Formula & Space group & System & Method & Remark & Result \\
\hline
orthorhombic Nb$_3$MoRu$_5$Co$_3$ & Pmm2, #25 & +2% uniaxial deformation along [001], cell otherwise fixed & revTPSS & - & average DOS within approximately ±0.4 eV of the Fermi level 1.045 states/eV per atom; E(ε) − E(0) 6.227 meV atom⁻¹; σ (uniaxial, tension positive) 7.223 GPa \\
BaPb3 & R-3m & +2% uniaxial strain along [0001] & PBEsol & - & average DOS within approximately ±0.4 eV of the Fermi level 0.479 states/eV per atom \\
trigonal HfZrNbN$_3$ & P3m1, #156 & - & PBE & - & average DOS within approximately ±0.4 eV of the Fermi level 0.383 states/eV per atom; Voigt–Reuss–Hill shear modulus 153.3 GPa; Hill-averaged Young's modulus 386.6 GPa; C11 462.1 GPa; C12 150.1 GPa; C13 194.3 GPa \\
tetragonal HfW$_2$VO$_8$ & P$\bar{4}$m2, #115 & same cell size and shape as HfTi$_2$VO$_8$ & optB88-vdW & - & average DOS within approximately ±0.4 eV of the Fermi level 0.466 states/eV per atom; spin polarization around the Fermi energy 14.88 %; largest on-site spin moment 1.583 Bohr magnetons \\
hexagonal WS$_3$ & P6/mmm, #191 & - & PW91 & - & average DOS within approximately ±0.4 eV of the Fermi level 0.518 states/eV per atom \\
monoclinic Ti$_4$Ni$_4$GeSi$_3$ & Pm, #6 & applied [010]–[001] shear of +6.75% & PBE & - & average DOS within approximately ±0.4 eV of the Fermi level 0.533 states/eV per atom \\
HfMn6Sn4Ge2 & P6/mmm & - & PBE & - & average DOS within approximately ±0.4 eV of the Fermi level 0.534 states/eV per atom; spin polarization around the Fermi energy -3.81 %; largest on-site spin moment 2.154 Bohr magnetons \\
monoclinic HfTi$_2$C$_3$ & C2/m, #12 & uniaxial [100] strain of +1% & PBEsol & doubtful: the k-mesh, or the interpolation on it, may be too coarse & average DOS within approximately ±0.4 eV of the Fermi level 0.163 states/eV per atom \\
orthorhombic Co$_3$Pt$_2$Cu$_3$Al$_8$ & Pmm2, #25 & - & PBEsol & - & average DOS within approximately ±0.4 eV of the Fermi level 0.383 states/eV per atom; spin polarization around the Fermi energy 1.45 %; largest on-site spin moment 0.552 Bohr magnetons \\
tetragonal NbZr$_3$O$_8$ & P$\bar{4}$m2, #115 & - & rev-vdW-DF2 & doubtful & average DOS within approximately ±0.4 eV of the Fermi level 0.255 states/eV per atom \\
monoclinic ordered Zr$_{0.5}$Ti$_{0.5}$Si$_2$ & C2/m, #12 & (010) biaxial strain, ε = -1% & PBEsol & - & average DOS within approximately ±0.4 eV of the Fermi level 0.291 states/eV per atom; E(ε) − E(0) 2.418 meV atom⁻¹; mean in-plane stress σ$_∥$ (positive = tensile) -2.593 GPa \\
monoclinic PdAuAg$_6$In$_4$ & Cm, #8 & - & WC & - & average DOS within approximately ±0.4 eV of the Fermi level 0.304 states/eV per atom \\
monoclinic CoNi$_3$Si$_8$ & C2/m, #12 & uniaxial [010] strain of -1% & LDA & - & average DOS within approximately ±0.4 eV of the Fermi level 0.196 states/eV per atom; E(ε) − E(0) 0.899 meV atom⁻¹; σ (uniaxial, tension positive) -2.196 GPa \\
Co3Ni2Si10 & Immm & +2.4% uniaxial strain along [100], other dimensions held & PBE & - & average DOS within approximately ±0.4 eV of the Fermi level 0.236 states/eV per atom; E(ε) − E(0) 6.464 meV atom⁻¹; σ (uniaxial, tension positive) 6.501 GPa \\
trigonal Al$_3$B$_3$N$_4$P$_2$ & P3m1, #156 & - & revTPSS & - & average DOS within approximately ±0.4 eV of the Fermi level 0.138 states/eV per atom \\
trigonal AlBNAs & P3m1, #156 & - & rev-vdW-DF2 & - & average DOS within approximately ±0.4 eV of the Fermi level 0.252 states/eV per atom \\
tetragonal Li$_2$NbSe$_2$ & P$\bar{4}$m2, #115 & P$\bar{4}$m2-type order, 33% pairs of dissimilar atoms & PBEsol & - & average DOS within approximately ±0.4 eV of the Fermi level 0.767 states/eV per atom; ΔE relative to the P$\bar{4}$m2 ordered structure (67% unlike pairs) 15.23 meV atom⁻¹ \\
trigonal Pb$_5$Ge$_{11}$ & P3m1, #156 & +3% equibiaxial strain in (0001), other strain components zero & LDA & doubtful: the k-mesh, or the interpolation on it, may be too coarse & average DOS within approximately ±0.4 eV of the Fermi level 0.220 states/eV per atom \\
Al3N2P & P3m1 & - & r2SCAN+D3(BJ) & - & average DOS within approximately ±0.4 eV of the Fermi level 0.043 states/eV per atom \\
YMn2GeC & Cmcm & no spin & r2SCAN & - & average DOS within approximately ±0.4 eV of the Fermi level 0.910 states/eV per atom \\
SbB5N6 & R32 & - & LAK & doubtful & average DOS within approximately ±0.4 eV of the Fermi level 0.341 states/eV per atom \\
tetragonal CrSO$_6$ & I4/mmm, #139 & P = 7.5 GPa & PBE & doubtful & average DOS within approximately ±0.4 eV of the Fermi level 0.511 states/eV per atom \\
monoclinic Co$_4$Ni$_4$Si$_3$Ge & Pm, #6 & - & PBEsol & - & average DOS within approximately ±0.4 eV of the Fermi level 0.781 states/eV per atom \\
cubic Ti$_2$C & - & (001) biaxial strain, ε = -3% & PBE & - & average DOS within approximately ±0.4 eV of the Fermi level 0.561 states/eV per atom; E(ε) − E(0) 15.75 meV atom⁻¹; mean in-plane stress σ$_∥$ (positive = tensile) -6.363 GPa \\
orthorhombic LiAgB$_2$C$_2$ & Imm2, #44 & - & SCAN & doubtful & average DOS within approximately ±0.4 eV of the Fermi level 0.058 states/eV per atom \\
rhombohedral Mg$_2$LaNi$_9$ & R$\bar{3}$m, #166 & - & optB88-vdW & - & average DOS within approximately ±0.4 eV of the Fermi level 0.995 states/eV per atom; largest on-site spin moment 0.213 Bohr magnetons \\
trigonal Ta$_2$Mo$_4$CN$_5$ & P3m1, #156 & +2% equibiaxial strain in (0001), other strain components zero & r2SCAN & - & average DOS within approximately ±0.4 eV of the Fermi level 0.402 states/eV per atom \\
Mo6PbS8 & R-3 & - & LDA (VWN) & doubtful: the average over energy may be far from the value at the Fermi level itself, and can even change the other way & average DOS within approximately ±0.4 eV of the Fermi level 0.497 states/eV per atom \\
monoclinic HfTi$_2$N$_3$ & C2/m, #12 & (001) biaxial strain, ε = +3% & SCAN & - & average DOS within approximately ±0.4 eV of the Fermi level 0.391 states/eV per atom \\
orthorhombic K$_2$Sr$_8$Si$_3$S$_5$ & Fmm2, #42 & P = 1.5 GPa & PBE & doubtful: the average over energy may be far from the value at the Fermi level itself, and can even change the other way & average DOS within approximately ±0.4 eV of the Fermi level 0.466 states/eV per atom \\
tetragonal Fe$_3$SeTe$_2$ & P4mm, #99 & uniaxial [100] strain of +3% & LDA & - & average DOS within approximately ±0.4 eV of the Fermi level 0.859 states/eV per atom; spin polarization around the Fermi energy -4.40 %; largest on-site spin moment 2.094 Bohr magnetons \\
Co6ZrSiGe5 & P6mm & -1.5% biaxial strain in the (0001) plane & PBEsol & doubtful: the average over energy may be far from the value at the Fermi level itself, and can even change the other way & average DOS within approximately ±0.4 eV of the Fermi level 0.689 states/eV per atom \\